DFT results

HSE06 on r2SCAN geometries gives an O atom (bonded to 1 Ga and 3 Zn; 2.94 Å from the defect) at an O vacancy holding one H (charge +1; as H on metal; the missing O was bonded to 1 Ga and 3 Zn; nearest metals Ga at 1.8 Å, Zn at 2.3 Å, Zn at 2.4 Å, Zn at 2.5 Å and Zn at 3.6 Å) in gallium zinc oxide (amorphous, 1 Ga per 2 Zn) (remark: such values missed their lab check; a learned potential made the glass; the sign means little, as η is near 1) an oxygen-17 quadrupolar coupling C_Q of -1.46 MHz.

r2SCAN with semicore states predicts that an O atom (bonded to 1 In and 2 Ga at 1.84 to 2.19 Å) in amorphous In-Ga oxide (In:Ga = 1:1) (defect-free, quenched sample 8) (remark: such values missed their lab check; a learned potential made the glass) has an oxygen-17 quadrupolar coupling C_Q of 3.46 MHz.

LAK on r2SCAN geometries predicts that an O atom (bonded to 3 Ga; to 1 In and 2 Ga without the defect; 2.32 Å from the defect) at an O vacancy holding two H (charge 0; as two H on metals; the missing O was bonded to 1 In, 1 Ga and 2 Zn; nearest metals Zn at 1.9 Å, Zn at 2.0 Å, In at 2.2 Å, Ga at 2.3 Å and Ga at 3.6 Å) in amorphous phase of In-Ga-Zn-O with 1:4:1 cation stoichiometry (remark: such values missed their lab check; a learned potential made the glass; includes a lasting rearrangement of the glass) has an oxygen-17 quadrupolar coupling C_Q of 3.71 MHz.

LAK on r2SCAN geometries gives an O atom (bonded to 3 In; 3.73 Å from the defect) at an O vacancy holding two H (charge +2; as one H on metal and a hydroxyl; the missing O was bonded to 3 In and 1 Ga; nearest metals Ga at 1.8 Å, In at 2.2 Å, In at 2.5 Å, In at 2.8 Å and In at 3.6 Å) in amorphous phase of In-Ga-Zn-O with 10:1:1 cation stoichiometry (remark: such values missed their lab check; a learned potential made the glass; includes a lasting rearrangement of the glass) an oxygen-17 quadrupolar coupling C_Q of 5.32 MHz.

LAK on r2SCAN geometries gives an O atom (bonded to 2 In and 2 Zn at 2.05 to 2.15 Å) in indium zinc oxide (amorphous, 2 In per 1 Zn) (non-defective cell, melt-quench realization 4) (remark: such values missed their lab check; a learned potential made the glass) an oxygen-17 quadrupolar coupling C_Q of -1.78 MHz.

LAK on r2SCAN geometries predicts that an O atom (bonded to 3 Ga; 3.90 Å from the defect) at an O vacancy (charge +2; the missing O was bonded to 2 Ga and 1 Zn; nearest metals Zn at 2.6 Å, Zn at 3.0 Å, Ga at 3.1 Å, Ga at 3.2 Å and Ga at 3.6 Å) in gallium zinc oxide (amorphous, 2 Ga per 1 Zn) (remark: such values missed their lab check; a learned potential made the glass) has an oxygen-17 quadrupolar coupling C_Q of 5.15 MHz.

LAK on r2SCAN geometries predicts that an O atom (bonded to 2 In and 1 Ga at 1.79 to 2.12 Å) in indium gallium oxide (amorphous, 1 In per 2 Ga) (non-defective cell, melt-quench realization 3) (remark: such values missed their lab check; a learned potential made the glass; the sign means little, as η is near 1) has an oxygen-17 quadrupolar coupling C_Q of -4.60 MHz.

HSE06 on r2SCAN geometries predicts that an O atom (bonded to 1 In and 2 Zn; 2.87 Å from the defect) at an O vacancy with one H 2.9 Å away (charge -1; as H on metal; the missing O was bonded to 1 In and 3 Zn; the metals nearest to the vacant site are Zn at 1.5 Å, Zn at 1.6 Å, Zn at 1.9 Å, In at 2.7 Å and In at 2.9 Å) in indium zinc oxide (amorphous, 1 In per 2 Zn) (remark: such values missed their lab check; a learned potential made the glass; metals trap two of the electrons, and in HSE06 such forms are almost never as stable as charge +1) has an oxygen-17 quadrupolar coupling C_Q of 4.70 MHz.